Simulation summary

Ca1 Ge1 Mg1 [P-62m, #189], conduction-band electrons; r2SCAN + spin-orbit coupling (remark: The undoped crystal's own electrons and holes change the coefficient by 10 μV/K or more up to 10¹⁸ per cm³ at 300 K, up to 10¹⁹ at 600 K and up to 10¹⁹ at 900 K, and the second set's often at heavier doping and lower temperature too. Those values hang on the gap, and on giving electrons and holes the same relaxation time. r2SCAN usually makes a gap too narrow. HSE06 gives these bands a gap of 0.24 eV); Seebeck coefficient at 300 K (doping 1e+18 per cm³): -162 μV/K; Seebeck coefficient at 300 K (doping 1e+19 per cm³): -104 μV/K; Seebeck coefficient at 300 K (doping 1e+20 per cm³): -65 μV/K
Ag1 As1 Se2 [R-3m, #166], hole transport; HSE06 + spin-orbit coupling; Seebeck coefficient at 300 K (doping 1e+18 per cm³): 552 μV/K; Seebeck coefficient at 300 K (doping 1e+19 per cm³): 358 μV/K; Seebeck coefficient at 300 K (doping 1e+20 per cm³): 191 μV/K; Seebeck coefficient at 300 K (doping 1e+21 per cm³): 72 μV/K
Ba1 Pd1 Si1 [P213, #198], conduction-band electrons; r2SCAN + spin-orbit coupling (remark: The undoped crystal's own electrons and holes change the coefficient by 10 μV/K or more up to 10²¹ per cm³ at 300 K, up to 10²¹ at 600 K and up to 10²¹ at 900 K, and the second set's often at heavier doping and lower temperature too. Those values, of which some even have their sign reversed, hang on the overlap, and on giving electrons and holes the same relaxation time. HSE06 gives these bands no gap); Seebeck coefficient at 300 K (doping 1e+18 per cm³): 8 μV/K; Seebeck coefficient at 300 K (doping 1e+19 per cm³): 8 μV/K; Seebeck coefficient at 300 K (doping 1e+20 per cm³): 8 μV/K; Seebeck coefficient at 300 K (doping 1e+21 per cm³): 7 μV/K
BeSnSb2 [I-42d], holes; HSE06 + spin-orbit coupling; Seebeck coefficient at 300 K (doping 1e+18 per cm³): 346 μV/K; Seebeck coefficient at 300 K (doping 1e+19 per cm³): 186 μV/K; Seebeck coefficient at 300 K (doping 1e+20 per cm³): 66 μV/K
Ba1 Lu2 O4 [Pnma, #62], conduction-band electrons; r2SCAN + spin-orbit coupling; Seebeck coefficient at 300 K (doping 1e+18 per cm³): -444 μV/K; Seebeck coefficient at 300 K (doping 1e+19 per cm³): -251 μV/K; Seebeck coefficient at 300 K (doping 1e+20 per cm³): -92 μV/K; Seebeck coefficient at 300 K (doping 1e+21 per cm³): -20 μV/K
Ho1 Rb1 Se2 [R-3m, #166], conduction-band electrons; HSE; Seebeck coefficient at 300 K (doping 1e+18 per cm³): -524 μV/K; Seebeck coefficient at 300 K (doping 1e+19 per cm³): -327 μV/K; Seebeck coefficient at 300 K (doping 1e+20 per cm³): -147 μV/K; Seebeck coefficient at 300 K (doping 1e+21 per cm³): -40 μV/K
alpha-B, conduction-band electrons; HSE06 + spin-orbit coupling; Seebeck coefficient at 300 K (doping 1e+18 per cm³): -645 μV/K; Seebeck coefficient at 300 K (doping 1e+19 per cm³): -448 μV/K; Seebeck coefficient at 300 K (doping 1e+20 per cm³): -258 μV/K; Seebeck coefficient at 300 K (doping 1e+21 per cm³): -89 μV/K
Ba2 Bi4 Ca3 [P21/c, #14], conduction-band electrons; r2SCAN + spin-orbit coupling (remark: The undoped crystal's own electrons and holes change the coefficient by 10 μV/K or more up to 10¹⁸ per cm³ at 300 K, up to 10²⁰ at 600 K and up to 10²⁰ at 900 K, and the second set's often at heavier doping and lower temperature too. Those values, of which some even have their sign reversed, hang on the gap, and on giving electrons and holes the same relaxation time. r2SCAN usually makes a gap too narrow. HSE06 gives these bands a gap of 0.31 eV); Seebeck coefficient at 300 K (doping 1e+18 per cm³): -302 μV/K; Seebeck coefficient at 300 K (doping 1e+19 per cm³): -384 μV/K; Seebeck coefficient at 300 K (doping 1e+20 per cm³): -216 μV/K; Seebeck coefficient at 300 K (doping 1e+21 per cm³): -87 μV/K
ZnSnAs2 [P-4m2], electrons; r2SCAN + spin-orbit coupling (remark: The undoped crystal's own electrons and holes change the coefficient by 10 μV/K or more up to 10¹⁸ per cm³ at 600 K and up to 10¹⁹ at 900 K, and the second set's often at heavier doping and lower temperature too. Those values hang on the gap, and on giving electrons and holes the same relaxation time. r2SCAN usually makes a gap too narrow. HSE06 gives these bands a gap of 0.42 eV); Seebeck coefficient at 300 K (doping 1e+18 per cm³): -148 μV/K; Seebeck coefficient at 300 K (doping 1e+19 per cm³): -109 μV/K; Seebeck coefficient at 300 K (doping 1e+20 per cm³): -41 μV/K
Cu2 Se4 Si1 Sr1 [I222, #23], conduction-band electrons; r2SCAN + spin-orbit coupling (remark: The undoped crystal's own electrons and holes change the coefficient by 10 μV/K or more up to 10¹⁸ per cm³ at 900 K, and the second set's often at heavier doping and lower temperature too. Those values hang on the gap, and on giving electrons and holes the same relaxation time. r2SCAN usually makes a gap too narrow. HSE06 gives these bands a gap of 1.31 eV); Seebeck coefficient at 300 K (doping 1e+18 per cm³): -374 μV/K; Seebeck coefficient at 300 K (doping 1e+19 per cm³): -186 μV/K; Seebeck coefficient at 300 K (doping 1e+20 per cm³): -56 μV/K
CsB3H8 [Cmcm], electrons; HSE06 + spin-orbit coupling; Seebeck coefficient at 300 K (doping 1e+18 per cm³): -543 μV/K; Seebeck coefficient at 300 K (doping 1e+19 per cm³): -348 μV/K; Seebeck coefficient at 300 K (doping 1e+20 per cm³): -182 μV/K; Seebeck coefficient at 300 K (doping 1e+21 per cm³): -116 μV/K
Mo1 Te2 [P-6m2, #187], hole transport; HSE06 + spin-orbit coupling; Seebeck coefficient at 300 K (doping 1e+18 per cm³): 533 μV/K; Seebeck coefficient at 300 K (doping 1e+19 per cm³): 339 μV/K; Seebeck coefficient at 300 K (doping 1e+20 per cm³): 166 μV/K; Seebeck coefficient at 300 K (doping 1e+21 per cm³): 45 μV/K
tetragonal double perovskite Ba2HoTaO6, conduction-band electrons; r2SCAN + spin-orbit coupling; Seebeck coefficient at 300 K (doping 1e+18 per cm³): -545 μV/K; Seebeck coefficient at 300 K (doping 1e+19 per cm³): -351 μV/K; Seebeck coefficient at 300 K (doping 1e+20 per cm³): -184 μV/K; Seebeck coefficient at 300 K (doping 1e+21 per cm³): -74 μV/K
cubic struvite analogue CsMgAsO4·6H2O, conduction-band electrons; r2SCAN + spin-orbit coupling; Seebeck coefficient at 300 K (doping 1e+18 per cm³): -408 μV/K; Seebeck coefficient at 300 K (doping 1e+19 per cm³): -217 μV/K; Seebeck coefficient at 300 K (doping 1e+20 per cm³): -70 μV/K
Au1 Ga1 Hf1 [P-6m2, #187], conduction-band electrons; r2SCAN + spin-orbit coupling (remark: The undoped crystal's own electrons and holes change the coefficient by 10 μV/K or more up to 10²¹ per cm³ at 300 K, up to 10²¹ at 600 K and up to 10²¹ at 900 K, and the second set's often at heavier doping and lower temperature too. Those values hang on the overlap, and on giving electrons and holes the same relaxation time. HSE06 gives these bands no gap); Seebeck coefficient at 300 K (doping 1e+18 per cm³): -16 μV/K; Seebeck coefficient at 300 K (doping 1e+19 per cm³): -16 μV/K; Seebeck coefficient at 300 K (doping 1e+20 per cm³): -16 μV/K; Seebeck coefficient at 300 K (doping 1e+21 per cm³): -14 μV/K
As2 Ba2 Ca2 O1 [I4/mmm, #139], conduction-band electrons; r2SCAN + spin-orbit coupling (remark: The undoped crystal's own electrons and holes change the coefficient by 10 μV/K or more up to 10¹⁸ per cm³ at 900 K, and the second set's often at heavier doping and lower temperature too. Those values hang on the gap, and on giving electrons and holes the same relaxation time. r2SCAN usually makes a gap too narrow. HSE06 gives these bands a gap of 0.97 eV); Seebeck coefficient at 300 K (doping 1e+18 per cm³): -350 μV/K; Seebeck coefficient at 300 K (doping 1e+19 per cm³): -167 μV/K; Seebeck coefficient at 300 K (doping 1e+20 per cm³): -52 μV/K